Calculated properties

At the r²SCAN on r²SCAN+rVV10 geometries level, a surface Ta atom (bonded to H and 10 Ta, and to C of the adsorbate; level with the adsorbate-free surface's top heavy atom; one of 3 alike) beside the adsorbed product of the step AlMe2* → AlMe* + Me* (earlier: AlMe3 monomer dissociates at its bond to Me) on uncovered (110) face of tantalum (coverage 0.81 per nm²) (remark: the product may have lower forms) shows a Ta Bader charge (ground state) of 0.13 e and a Bader charge of Ta with the core hole (hole charge included) of -0.57 e.